When the reaction Rh(C2H4)2(acac)* → Rh(CH3C(O)CHC(CH2)O)(C2H4)2* + H* on Rh(211) precovered with 7.9 O per nm² (1.78 nm² cell, acac: acetylacetonate) is calculated with RPBE//rev-vdW-DF2 (remark: the surface itself rearranges; it binds differently on the clean surface), the transition-state destabilization relative to the clean surface, both energies referenced to the gas (positive = less stable) is 1.80 eV.
When the Y_Zr–Mg_Zr complex in monoclinic ZrO₂ (charge 0, spin 1/2, about C1 symmetry, nucleus: O with 3 Zr at 2.07 to 2.14 Å, 2.6 Å from the atom with the most spin) is calculated with r²SCAN on HSE06 geometries, the CQ(¹⁷O) is -0.85 MHz and the atomic spin population (Voronoi partitioning) is 0.051 electrons.
We ran DD-r²SCAN on Au on Hf's site in HfZrO4 (Pc) (net spin 0 μB at charge -3 and 1 μB at charge -4) (remark: it has rearranged away from the named sites; one charge is never the lowest (negative U); the host also self-traps holes; such values missed their lab check) and found that its vertical emission energy for radiative hole capture at charge state -4 is 4.05 eV.
We ran r²SCAN molecular dynamics on the recoil ejection of Cl from the surface of chlorinated monoclinic HfO2(-111), with 2.3 terminal Cl and 6.9 bridging Cl per nm² (kick 50° from the outward normal at a random open azimuth to the Cl atom, which has 1 Cl-Hf bond to the surface and is outermost, 1.31 nm² cell at 0 K) (remark: not checked against measurements) and found that its estimated residual outward kinetic energy of Cl after escape, for a recoil energy of 9.236 eV is 0.11 eV, its estimated residual outward kinetic energy of Cl after escape, for a recoil energy of 10.52 eV is 0.57 eV and its estimated residual outward kinetic energy of Cl after escape, for a recoil energy of 11.96 eV is 1.12 eV.